1. Pd15Fe4V [P4/mmm, tetragonal]: r2SCAN nearest neighbours (Fe–Pd) 2.73 Å, nearest neighbours (Pd–Pd) 2.73 Å, nearest neighbours (V–Pd) 2.73 Å